Computed values

According to optB88-vdW//rev-vdW-DF2, an adlayer of CH on Al-terminated γ-TiAl(110) (1.37 nm² cell) (remark: not checked against measurements; the surface itself rearranges) has an E_form per adsorbate (mean, 8.8 nm⁻², reference states CH4(g), H2(g)) of 1.07 eV.
At the r2SCAN level, a freestanding NW (wire axis ∥ [111], D = 0.98 nm) of CoSi (P213) (54 atoms/cell, cell formula Co27Si27) (remark: not checked against measurements; partly reconstructed from the ideal cut; magnetic here, unlike the bulk, perhaps spuriously) shows a per-atom excess energy E_exc vs. bulk (0 K) of 0.670 eV/atom and an excess energy normalized by the nominal surface area at 0 K of 2.49 J/m2.
At the LAK on r2SCAN geometries level, tin-doped silicon (Fd-3m) with a substitutional dopant concentration of 3.9×10²⁰ cm⁻³ (0.781 at.%) (periodic dopants in the neutral charge state, lattice vectors of the r2SCAN-relaxed undoped host, spin-orbit effects omitted) (remark: not checked against measurements) shows an E_V(doped) − E_V(undoped) with the host cores aligned of 0.025 eV, a valence-band-edge spectral weight after doping of 98 %, a VBM weight on Sn of 3.0 %, a doping-induced conduction band edge shift (aligned at the host cores) of 0.000 eV, a retained spectral weight at the conduction band minimum (CBM) of 99 % and a CBM weight on Sn of 1.1 %.
According to rev-vdW-DF2, HCN on Al-terminated θ-CuAl2(001) (remark: this method missed its lab check on binding energies; the surface itself rearranges) has a harmonic Gibbs free energy of adsorption at 10 Pa and 200 °C of -0.45 eV, a harmonic Gibbs free energy of adsorption at 10 Pa and 300 °C of -0.19 eV and a harmonic Gibbs free energy of adsorption at 10 Pa and 400 °C of 0.07 eV.
At the r2SCAN-D4/SMD//B3LYP-D4 level, neutral Ga–As bond hydrolysis in Ga(OH)2(H2O)–AsH2 (GaAs cluster model) in water (2 extra explicit H2O, pure water, hydrolysis reaction) (remark: this method missed its lab check; the change with temperature is unreliable; the metal has fewer neighbors than in many solids, so may react far more easily than its film; the metal may hold too few waters; ωB97M-V's barriers on metals are below measured ones) shows a log₁₀(k_TST/s⁻¹) per bond (pure H₂O, 80 °C) of 3.0 and a log₁₀(k_TST/s⁻¹) per bond (pure H₂O, 160 °C) of 3.2.
According to r2SCAN+rVV10, the removal of one surface atom as SiCl4(g) on initially bare β-Si3N4(10-10), after adsorbing 6.0 Cl per nm² (1.32 nm² cell) (remark: not checked against measurements; a rebuilt layer, which a real surface needn't reach; an upper bound) has an E_rem, lowest value among the sites found, any ligands sourced from the surface of 6.06 eV.
According to r2SCAN+rVV10//rev-vdW-DF2, Co(CO)2(NO) adsorbed on the Co (0001) facet (remark: the same calculation in rev-vdW-DF2 missed its lab check; some starts fell apart, so it may be short-lived) has a formation energy referenced to solid Co and gas-phase CH4, H2O, NH3 and H2 of 5.84 eV.
According to r2SCAN, an In atom (bonded to 5 O; 3.90 Å from the defect) at an O vacancy holding one H (charge +1; as H on metal; the missing O was bonded to 1 In and 2 Ga; nearest metals Ga at 1.8 Å, Ga at 2.0 Å, In at 2.5 Å, In at 3.2 Å and Zn at 3.2 Å) in melt-quenched amorphous InGaZnO4 (quench rate 270 K/ps) (remark: not checked against measurements; a learned potential made the glass; includes a lasting rearrangement of the glass; without the cell's charged background, about 0.2 eV higher per unit of positive charge; with the core hole its sign may differ) has an initial-state In 1s core-level binding energy shift relative to the In average in the defect-free film of 0.38 eV and an initial-state In 1s core-level binding energy shift relative to the same atom in the defect-free structure of 0.48 eV.
At the ωB97M-V//r2SCAN+rVV10 level, the reaction Hf* + 4 F* + 2 SiH4(g) → Hf vacancy + HfH2F2(g) + 2 SiH3F(g) at a top Hf atom (originally bonded to 6 F) on amorphous HfF4 (1.39 nm² cell) (remark: r2SCAN+rVV10 missed its lab check on which materials etch; one site of one small amorphous model) shows an overall reaction energy, normalized per atom removed of 5.04 eV.
At the RPA@PBEsol//r2SCAN+rVV10 level, CO adsorbed on TiN(111) with a full monolayer of NH at the next N lattice sites (1.08 intact molecules per nm²) (remark: not checked against measurements; an idealized termination; a bond of the surface opens) shows an E_ads (negative for stable adsorption) of -0.22 eV.
According to B3LYP-D4/C-PCM, TS1 for cleavage of the Si–N bond of Si(NH2)2F–NHSiH3 (silicon nitride cluster model) by aqueous HF (1 further explicit water, etchant at 1 mol/L, associative path; at this point: Si-F forms) has an interatomic distance r(Si-N) for the bond to the departing group of 1.688 angstrom, a magnitude of the unstable-mode frequency of 90 cm-1, a Si-F distance (forming bond) of 2.788 angstrom and an angle between the forming bond and the leaving-group bond of 82 degrees.
At the DD-RSH-CAM level, Nb-site Y in B-Nb2O5 shows an E(0/2-) - E_VBM of 2.21 eV and an E_CBM - E(0/2-) of 2.75 eV.
According to PBE0-D3(BJ)//ωB97X-D3(BJ), SiH2Cl2 + H2O2 → SiH2ClOOH + HCl (gas-phase protonolysis) (remark: the same calculation in ωB97M-V missed its lab check on activation energies; part of the path wasn't followed, so the barrier may be higher) has an activation enthalpy at 298 K relative to the separated reactants on the singlet surface of 57.9 kJ/mol.
At the r2SCAN level, cleavage fracture on (10-10) planes in ZnO (P63mc) (wurtzite-type, cleavage plane between layers spaced 1.87 Å apart, exposing zinc and oxygen on each face) shows a rigid decohesion energy at an opening of 0.15 Å of 0.141 J/m2, a rigid decohesion energy at an opening of 0.3 Å of 0.440 J/m2, a rigid decohesion energy at an opening of 0.45 Å of 0.791 J/m2, a rigid decohesion energy at an opening of 0.6 Å of 1.133 J/m2, a rigid decohesion energy at an opening of 0.8 Å of 1.538 J/m2 and a rigid decohesion energy at an opening of 1.05 Å of 1.936 J/m2.
At the PBEsol level, a single Co adatom on Si-substituted Ru(0001) (Si in 1/4 of the top layer) (remark: the added element's arrangement is assumed) shows a nearest-neighbor Ru distance at the saddle point of the minimum-barrier hop of 2.29 angstrom, a Δz from the clean surface's topmost atom, at the saddle point of the hop with the lowest activation energy of 1.76 angstrom, a Bader charge at the transition state for the most favourable hop of 0.14 e and an unsigned Hirshfeld spin moment of the adatom in the transition state for the easiest hop of 1.92 μ_B.
At the ωB97M-V//r2SCAN+rVV10 level, the etch reaction HfO2(s) + 4 CF3COOH(g) → Hf(CF3COO)4(g) + 2 H2O(g) of HfO2 in its bulk form (P21/c) (remark: only r2SCAN+rVV10 has a lab check's verdict) shows an overall reaction energy, normalized per atom removed of 0.76 eV.